Hg4SF6 in Fd-3m, ion: F, by: vacancy
functional: the learned potential PET-MAD (on structures that it relaxed and DFT didn't)
E_m for F vacancy migration (ML potential): 0.25 eV
3D percolation barrier for fluorine vacancy hopping, computed with a machine-learning force field (MLFF): 0.31 eV